Cu (Fm-3m), Ru-B pair (Ru on Cu's site and interstitial B), 108-site supercell by PBEsol on rescaled r²SCAN geometries (remark: not checked against measurements; the lone B has another site of nearly the same energy) -> E_bind for the most energetically favourable geometry found (positive if bound) 0.821 eV